First-principles data

formula	space group	functional	remark	result	measured
AgAlTeS	I212121	HSE06	-	calculated min. direct gap 2.14 eV; calculated band gap in the presence of spin-orbit coupling 1.97 eV; density 4.72 g/cc; signed distance to the hull of all other phases (positive above) 47 meV/atom	-
Dy3CuSiS7	P63	HSE06	4f levels left out	calculated min. direct gap 2.94 eV	-
Ag2MgSiSe4	Pc	HSE06	-	calculated min. direct gap 2.37 eV	-
Ag2MgGeS4	Pc	HSE06	-	calculated min. direct gap 2.57 eV	-
Hg2ZnSe3	Cc	HSE06	-	calculated min. direct gap 0.57 eV	-
ilmenite NaSbO3	-	HSE06	-	calculated min. direct gap 4.86 eV	band gap = 3.6 eV (ilmenite)
BaCeN2	P63/mmc	HSE06	-	calculated min. direct gap 1.70 eV; calculated band gap in the presence of spin-orbit coupling 1.49 eV	-
Ca9Sn3O2	P-3m1	HSE06	-	calculated min. direct gap 0.63 eV	-